{"formula": "SnSi4C5", "sg": "P3m1, trigonal", "case": "gallium at the silicon position (Ga_Si) (site 1 of 4), 1 out of 16", "xc": "PBEsol+D3(BJ)", "remark": "doubtful: it includes the strain energy of another functional's geometry", "energy of substitution [eV]": 2.0}
{"formula": "Ta4CN3", "sg": "P-6m2, hexagonal", "case": "oxygen at the nitrogen position (O_N) (site 1 of 2), 1 out of 12", "xc": "GGA-PBEsol", "energy of substitution [eV]": -1.4}